Computed values

When TiMo2Pt (F-43m) is calculated with HSE06 hybrid DFT (remark: doubtful: it includes the strain energy of another functional's geometry), the formation energy per atom is -0.21 eV atom⁻¹.

We ran r2SCAN meta-GGA on VCoGa2 (No. 123) and found that its formation energy per atom is -0.19 eV atom⁻¹.

We ran DFT (PBEsol) on Ba3InN3 (No. 176) and found that its formation energy per atom is -0.43 eV atom⁻¹.

When ScHfC2 (P63/mmc) is calculated with OFR2, the formation energy per atom is -0.75 eV atom⁻¹.